N3 Nb1 Sr2 [C2/c]; GGA-PBEsol; formation energy per atom -1.17 eV per atom
L12 VPd$_{3}$; PET-OMat-S (machine-learned potential); formation energy per atom -0.24 eV per atom
SnPt3S8 [P2/m]; r2SCAN meta-GGA (remark: doubtful: it includes the strain energy of another functional's geometry); formation energy per atom -0.49 eV per atom
O4 Si1 Zn2 [I$\bar{4}$2m]; SCAN (remark: doubtful: it includes the strain energy of another functional's geometry); formation energy per atom -2.27 eV per atom [measured: O4 Si1 Zn2 (R-3): formation enthalpy -1636.7 kJ/mol (298 K)]
CuIrS2 [P2/m]; vdW-DF2 (remark: doubtful: it includes the strain energy of another functional's geometry); formation energy per atom -0.26 eV per atom
Hf4 Nb1 Zn5 [P4/mmm]; r2SCAN meta-GGA; formation energy per atom -0.17 eV per atom
Be1 Cu3 Se2 Te2 [C2]; PET-MAD-S 1.6 (machine-learned potential); formation energy per atom -0.25 eV per atom
Pt1 S2 Se2 Ta1 [Cm]; r2SCAN meta-GGA (remark: doubtful: it includes the strain energy of another functional's geometry); formation energy per atom -0.69 eV per atom
B2 Fe2 Pt1 [P4/mbm]; GGA-PBEsol; formation energy per atom -0.23 eV per atom
Co1 Nb1 Se6 Ta1 [Cm]; DFT-LDA (remark: doubtful: it includes the strain energy of another functional's geometry); formation energy per atom -0.60 eV per atom
Ag3 Au2 Cu1 In8 [P1]; r2SCAN meta-GGA; formation energy per atom -0.12 eV per atom
Ag4 Al1 Ga1 Y6 [I4/mmm]; GGA-PBEsol; formation energy per atom -0.42 eV per atom
Cu1 Rh8 [I4/mmm]; BEEF-vdW (remark: doubtful: it includes the strain energy of another functional's geometry); formation energy per atom 0.07 eV per atom
Ag6 Cr1 Mo1 S8 [Amm2]; r2SCAN meta-GGA (remark: doubtful: it includes the strain energy of another functional's geometry); formation energy per atom -0.33 eV per atom
YNiP2 [I-4m2]; r2SCAN+rVV10; formation energy per atom -1.18 eV per atom
MgCd2Se3 [C2/m]; SevenNet-0+D3(BJ) (machine-learned potential); formation energy per atom -0.76 eV per atom